r2SCAN+rVV10 gives Hf2CS MAX phase [P63/mmc] a mean density of states in a window of roughly ±0.2 eV centred on EF of 0.151 states/eV per atom. PBE predicts that IrCo₂Ni [Pmm2] has a mean density of states in a window of roughly ±0.2 eV centred on EF of 1.099 states/eV per atom, an avg. Fermi velocity vF of 2.629 10⁵ m/s, a spin polarization ratio near the Fermi energy of -31.89 %, a maximum local spin moment of 1.846 μB, a Drude ħω_p (rms average over x, y and z) of 4.984 eV and a ρ × λ (directional average) of 7.401 10⁻¹⁶ Ω m². LDA gives Fe2Co2Mn [I4mm] a mean density of states in a window of roughly ±0.2 eV centred on EF of 1.522 states/eV per atom. r2SCAN predicts that C40 NbSi2 [P6422] (-1.5% uniaxial strain along [1-100]) has a mean density of states in a window of roughly ±0.2 eV centred on EF of 0.371 states/eV per atom. PBE gives gallium arsenide [P6₃/mmc] a mean density of states in a window of roughly ±0.2 eV centred on EF of 0.445 states/eV per atom, an avg. Fermi velocity vF of 8.525 10⁵ m/s and an energy relative to zinc blende of 350.0 meV/atom. rev-vdW-DF2 gives Ti3Ge [Pm-3n] a mean density of states in a window of roughly ±0.2 eV centred on EF of 1.566 states/eV per atom. r2SCAN gives Ta₂Rh [I4/mcm] a mean density of states in a window of roughly ±0.2 eV centred on EF of 0.707 states/eV per atom. r2SCAN predicts that MgPt₂ [Fd3̄m] (remark: doubtful) has a mean density of states in a window of roughly ±0.2 eV centred on EF of 0.597 states/eV per atom. PBE predicts that Ca₃Hg₂ [P4/mbm] (under biaxial strain of +0.75% in the (110) plane) has a mean density of states in a window of roughly ±0.2 eV centred on EF of 0.805 states/eV per atom, an energy relative to the unstrained structure of 0.545 meV/atom and an average in-plane normal stress (+ tensile, − compressive) of 0.344 GPa. MS2 predicts that ordered PtGe₀.₂₅Si₀.₇₅ [Pm] has a mean density of states in a window of roughly ±0.2 eV centred on EF of 0.226 states/eV per atom. PBE gives HfMo₃N₄ [C2/m] (+2.4% axial strain in the [100] direction) a mean density of states in a window of roughly ±0.2 eV centred on EF of 0.408 states/eV per atom, an energy relative to the unstrained structure of 10.58 meV/atom and an applied uniaxial stress (σ > 0 for tension) of 13.23 GPa. PBE gives HfNbCN [P4/mmm] a mean density of states in a window of roughly ±0.2 eV centred on EF of 0.367 states/eV per atom and an avg. Fermi velocity vF of 7.688 10⁵ m/s. LDA gives Sr₂CuO₂I₂ [I4/mmm] (remark: doubtful) a mean density of states in a window of roughly ±0.2 eV centred on EF of 0.145 states/eV per atom. PBEsol predicts that Cr₃Fe₃Ge₂ [P6̄m2] has a mean density of states in a window of roughly ±0.2 eV centred on EF of 0.906 states/eV per atom, a spin polarization ratio near the Fermi energy of -9.64 % and a maximum local spin moment of 1.899 μB. PBEsol gives ordered Hf₀.₅Zr₀.₅Nb₂ [F4̄3m] (lattice fixed to that of HfZrW₄) a mean density of states in a window of roughly ±0.2 eV centred on EF of 1.545 states/eV per atom. revPBE gives Lu₂IrNi [Fm3̄m] (lattice fixed to that of Dy₂IrNi) a mean density of states in a window of roughly ±0.2 eV centred on EF of 0.509 states/eV per atom, an avg. Fermi velocity vF of 6.214 10⁵ m/s and a maximum local spin moment of 0.000 μB. r2SCAN predicts that NiSi2 [Fm-3m] (at 4 GPa) has a mean density of states in a window of roughly ±0.2 eV centred on EF of 0.273 states/eV per atom and an avg. Fermi velocity vF of 7.234 10⁵ m/s. PBE predicts that BaLaSn₂O₆ [R32] has a mean density of states in a window of roughly ±0.2 eV centred on EF of 0.106 states/eV per atom. PBEsol predicts that YHfCoNi [Pmc2₁] (+1.6% axial strain in the [100] direction) has a mean density of states in a window of roughly ±0.2 eV centred on EF of 0.718 states/eV per atom, an energy relative to the unstrained structure of 0.702 meV/atom and an applied uniaxial stress (σ > 0 for tension) of 0.952 GPa. r2SCAN predicts that AgS [F-43m] (on the lattice of AgSe) has a mean density of states in a window of roughly ±0.2 eV centred on EF of 1.122 states/eV per atom and an avg. Fermi velocity vF of 3.948 10⁵ m/s. WC predicts that Sr₂HfNbO₆ [P4/mmm] (pressurized to 9 GPa) has a mean density of states in a window of roughly ±0.2 eV centred on EF of 0.204 states/eV per atom. WC predicts that IrCu [Cmmm] has a mean density of states in a window of roughly ±0.2 eV centred on EF of 1.054 states/eV per atom and an avg. Fermi velocity vF of 3.935 10⁵ m/s. In the lab, TaN (hcp) shows a Young's modulus of 575.6 GPa. r2SCAN predicts that tantalum nitride [P6̄m2] has a mean density of states in a window of roughly ±0.2 eV centred on EF of 0.028 states/eV per atom, a Hill-averaged shear modulus GH of 258.2 GPa, a polycrystalline Young's modulus (Hill) of 625.5 GPa, a relative energy vs. the P6̄2m polymorph of 22.23 meV/atom, a ν (Hill average) of 0.211 and a longitudinal acoustic velocity (polycrystalline average) of 6.849 km/s. RPBE+SOC gives an atomically thin sheet of Ti₃Se₄Te₂ a mean density of states in a window of roughly ±0.2 eV centred on EF of 0.394 states/eV per atom.